Calculated properties

PBEsol predicts that La6Co2Ni in P-31m has a density of states within about 0.2 eV of the Fermi level of 1.045 states/eV per atom.
r2SCAN predicts that Hf<sub>2</sub>ZrC<sub>2</sub>N(11-20) in P-3m1 (6.5 Å thin film) has a density of states within about 0.2 eV of the Fermi level of 0.434 states/eV per atom.
r2SCAN+rVV10 gives MnFe<sub>3</sub>PtPd in Pmm2 a density of states within about 0.2 eV of the Fermi level of 0.464 states/eV per atom, a spin polarisation near the Fermi level of -40.01 % and a largest spin moment on one atom of 3.759 μB.
HSE06 gives MoCo<sub>2</sub>Ni in I-4m2 a density of states within about 0.2 eV of the Fermi level of 0.437 states/eV per atom, a spin polarisation near the Fermi level of 30.93 % and a largest spin moment on one atom of 2.015 μB.
PBEsol gives Y<sub>2</sub>CuSe(100) in Cmcm (7.7 Å thin film) a density of states within about 0.2 eV of the Fermi level of 0.970 states/eV per atom.
r2SCAN gives the (311) surface plane of purple plague (AuAl<sub>2</sub>) in Fm-3m (16.3 Å thin film) a density of states within about 0.2 eV of the Fermi level of 0.387 states/eV per atom.
PBEsol gives Zr<sub>5</sub>Ru(100) in C2/m (5.1 Å thin film) a density of states within about 0.2 eV of the Fermi level of 1.357 states/eV per atom.
rev-vdW-DF2 predicts that the (100) surface of RuCuAl4 in P4/nbm (11.9 Å film) (remark: doubtful) has a density of states within about 0.2 eV of the Fermi level of 0.412 states/eV per atom.
r2SCAN gives La<sub>2</sub>Ni<sub>3</sub>Si<sub>2</sub>(001) in C2/m (5.9 Å thin film) a density of states within about 0.2 eV of the Fermi level of 0.712 states/eV per atom.
r2SCAN gives a (001)-oriented film of IrRh<sub>2</sub> (thickness ~11 Å, Ni replacing the outermost Ir atoms) a density of states within about 0.2 eV of the Fermi level of 1.415 states/eV per atom.
PBEsol predicts that TiV<sub>2</sub>Ir(110) in F-43m (4.3 Å thin film) has a density of states within about 0.2 eV of the Fermi level of 1.129 states/eV per atom.
r2SCAN predicts that Heusler TiPd<sub>2</sub>Sn(110) in Fm-3m (6.8 Å thin film) has a density of states within about 0.2 eV of the Fermi level of 0.893 states/eV per atom.
PBEsol predicts that MnFeGe in Pmmn has a density of states within about 0.2 eV of the Fermi level of 0.591 states/eV per atom, a spin polarisation near the Fermi level of -43.50 %, a shear modulus (Hill average) of 54.17 GPa, a Young's modulus (Hill average) of 146.1 GPa, a largest spin moment on one atom of 2.713 μB and a Poisson's ratio (Hill average) of 0.349.
HSE06 gives MgRuCoSi in F-43m a density of states within about 0.2 eV of the Fermi level of 0.247 states/eV per atom and a mean Fermi velocity of 8.975 10⁵ m/s.
HSEsol predicts that the (001) surface of Ti2In in Cmcm (12.0 Å film) has a density of states within about 0.2 eV of the Fermi level of 0.887 states/eV per atom.
PBEsol gives Ti<sub>3</sub>Ru<sub>3</sub>Ni<sub>2</sub>Al<sub>2</sub>(010) in Amm2 (8.3 Å thin film) a density of states within about 0.2 eV of the Fermi level of 0.711 states/eV per atom.